When gaseous LuF3⁺ (doublet, cation of: lutetium trifluoride) is calculated with ωB97X-D3(BJ), the shortest central atom–ligand distance d(Lu–F) is 1.882 Å, the max. central atom-ligand distance d(Lu-F) is 2.052 Å, the smallest ∠(F–Lu–F) is 58 deg and the maximum F-Lu-F angle is 114 deg.

We ran rev-vdW-DF2 on the reaction Ni(tmeda)Cl2* + SiI3* → Ni(tmeda)Cl* + SiClI3* on Si-terminated NiSi2(111) (tmeda: tetramethylethylenediamine) (remark: this method missed its lab check; the path may rise further; only an estimate, as no saddle converged) and found that its activation energy relative to the separately adsorbed reactants is 0.77 eV.

When hexagonal ReB2 (space group P63/mmc) (averaged over orientations, single crystal with fully diffuse surfaces) is calculated with r2SCAN+SOC + a Boltzmann size-effect model (remark: not checked against measurements; its bulk resistivity comes from a calculation that missed its lab check), the thin-film resistivity at 295 K and 5 nm thickness is 23.8 μΩ cm, the thin-film resistivity at 295 K and 10 nm thickness is 17.0 μΩ cm, the thin-film resistivity at 295 K and 20 nm thickness is 13.3 μΩ cm and the thin-film resistivity at 295 K and 50 nm thickness is 11.0 μΩ cm.

We ran r2SCAN+rVV10 on an Al atom (bonded to 2 C and Cl, and to O of the surface) of intact adsorbed AlMe2Cl on bare monoclinic HfO2(-111) (coverage 0.76 per nm²) and found that its shortest Al–C bond is 1.94 Å, its longest Al–C bond length is 2.01 Å, its Al–Cl bond length is 2.30 Å, its Al–O bond length to the surface is 1.76 Å and its height above the topmost non-hydrogen atom of the adsorbate-free surface is 1.6 Å.